Simulation summary

According to WC, WSiGe (Amm2) (remark: doubtful: it includes the strain energy of another functional's geometry) has a formation energy referenced to the Cmcm phases of WSi$_{2}$ and WGe$_{2}$ of 40.10 meV per atom.